{"formula": "β-Si3N4", "sg": "P63/m", "case": "interstitial Si, charge -1, spin 1/2, about Cs symmetry, nucleus: N with 3 Si at 1.73 to 1.75 Å, 2.96 Å from the atom with the most spin, mean of 2 alike", "xc": "PBEsol on HSE06 geometries", "isotropic ¹⁴N hyperfine coupling a [MHz]": 2.69, "axial ¹⁴N hyperfine coupling b (A∥ = a + 2b) [MHz]": 1.13, "quadrupole coupling eQVzz/h of ¹⁴N [MHz]": -2.29, "net spin on the atom (in its Voronoi cell) [electrons]": 0.029}